- AlRh on amorphous HfO2: r²SCAN with HSE06 band edges (remark: a learned potential made the glass; doubtful) p-type Schottky barrier 3.88 eV
- MgTa gate on amorphous SiO₂: r²SCAN with HSE06 band edges (remark: a learned potential made the glass; doubtful) p-type Schottky barrier 5.88 eV
- amorphous La0.8Sc0.2O1.5 on 4H-SiC: r²SCAN with hybrid band edges (remark: a learned potential made the glass) valence band offset (barrier for holes) 1.91 eV
- Rh₃Hf gate on amorphous HfO₂: r²SCAN with HSE06 band edges (remark: a learned potential made the glass; doubtful) p-type Schottky barrier 3.58 eV
- amorphous Si₀.₈B₀.₂O₁.₉ on GaN: r²SCAN with hybrid band edges (remark: a learned potential made the glass) valence band offset (barrier for holes) 2.76 eV
- Pt₃Tl gate on amorphous SiO₂: r²SCAN with HSE06 band edges (remark: a learned potential made the glass; doubtful) p-type Schottky barrier 4.97 eV
- amorphous Al₀.₅Si₀.₅N₁.₁₇ on 4H-SiC: r²SCAN with hybrid band edges (remark: a learned potential made the glass) valence band offset (barrier for holes) -0.0160 eV
- Au gate on amorphous HfSiO₄: r²SCAN with HSE06 band edges (remark: a learned potential made the glass; doubtful) p-type Schottky barrier 3.78 eV
- Pt3Re on amorphous SiO2: r²SCAN with HSE06 band edges (remark: a learned potential made the glass; doubtful) p-type Schottky barrier 4.26 eV
- Sb₃Al gate on amorphous Al₂O₃: r²SCAN with HSE06 band edges (remark: a learned potential made the glass; doubtful) p-type Schottky barrier 4.07 eV
- HfSi gate on amorphous ZrO₂: r²SCAN with HSE06 band edges (remark: a learned potential made the glass; doubtful) p-type Schottky barrier 4.12 eV
- amorphous P₀.₇Hf₀.₃O₂.₃₅ on GaN: r²SCAN with hybrid band edges (remark: a learned potential made the glass) valence band offset (barrier for holes) 1.81 eV
- Ir₃Ta gate on amorphous ZrO₂: r²SCAN with HSE06 band edges (remark: a learned potential made the glass; doubtful) p-type Schottky barrier 3.40 eV
- BeCa on amorphous SiO2: r²SCAN with HSE06 band edges (remark: a learned potential made the glass; doubtful) p-type Schottky barrier 6.05 eV
- amorphous SiO₂ on GaN: r²SCAN with hybrid band edges (remark: a learned potential made the glass) valence band offset (barrier for holes) 2.93 eV [lab value: the interface of GaN with SiO2: valence band offset 2.4 eV (GaN's edge is the higher, ALD film, XPS)]
- CrTi gate on amorphous ZrO₂: r²SCAN with HSE06 band edges (remark: a learned potential made the glass; doubtful) p-type Schottky barrier 4.13 eV
- amorphous Al₀.₅Si₀.₅O₁.₀₇N₀.₄₆ on GaN: r²SCAN with hybrid band edges (remark: a learned potential made the glass) valence band offset (barrier for holes) 0.423 eV
- CsPbBr₃(110) [Pm3̄m] contacted by Au(110) [Fm3̄m], coincidence cell 2: r²SCAN+rVV10 with HSE06 band edges (remark: this method failed a lab check: a barrier's change between two metals on one substrate) p-type Schottky barrier 0.756 eV
- amorphous ZrO2 on GaN: r²SCAN with hybrid band edges (remark: a learned potential made the glass) valence band offset (barrier for holes) 1.15 eV [lab value: the interface of GaN with ZrO2: valence band offset 1 eV (GaN's edge is the higher, film, ZrO2 by atomic layer deposition, XPS)]
- Ru gate on amorphous ZrO₂: r²SCAN with HSE06 band edges (remark: a learned potential made the glass; doubtful) p-type Schottky barrier 3.50 eV
- Ir₃In gate on amorphous Al₂O₃: r²SCAN with HSE06 band edges (remark: a learned potential made the glass; doubtful) p-type Schottky barrier 3.95 eV
- NbS₂/1L Bi₂Se₃ junction: r²SCAN+rVV10 with HSE06 band edges (remark: this method failed a lab check: a barrier's change between two contacts, against spectra) p-type Schottky barrier 0.417 eV
- RhTa gate on amorphous Al₂O₃: r²SCAN with HSE06 band edges (remark: a learned potential made the glass; doubtful) p-type Schottky barrier 4.36 eV
- Os₃Ta gate on amorphous Al₂O₃: r²SCAN with HSE06 band edges (remark: a learned potential made the glass; doubtful) p-type Schottky barrier 3.89 eV
- Pt₃Ti gate on amorphous ZrO₂: r²SCAN with HSE06 band edges (remark: a learned potential made the glass; doubtful) p-type Schottky barrier 3.25 eV
- PtSi on amorphous Al2O3: r²SCAN with HSE06 band edges (remark: a learned potential made the glass; doubtful) p-type Schottky barrier 3.88 eV
- amorphous Ge₀.₃Si₀.₇O₂ on GaN: r²SCAN with hybrid band edges (remark: a learned potential made the glass) valence band offset (barrier for holes) 2.78 eV
- Y₃Ir gate on amorphous HfO₂: r²SCAN with HSE06 band edges (remark: a learned potential made the glass; doubtful) p-type Schottky barrier 4.58 eV
- amorphous Mg₂Y₂O₅ on 4H-SiC: r²SCAN with hybrid band edges (remark: a learned potential made the glass) valence band offset (barrier for holes) 2.53 eV
- Al₃Tc gate on amorphous SiO₂: r²SCAN with HSE06 band edges (remark: a learned potential made the glass; doubtful) p-type Schottky barrier 5.25 eV
- amorphous Al₀.₈La₀.₂O₁.₅ on GaN: r²SCAN with hybrid band edges (remark: a learned potential made the glass) valence band offset (barrier for holes) 1.23 eV
- monolayer PbI2 on Mg(0001): r²SCAN+rVV10 with HSE06 band edges (remark: this method failed a lab check: a barrier's change between two contacts, against spectra) p-type Schottky barrier 2.86 eV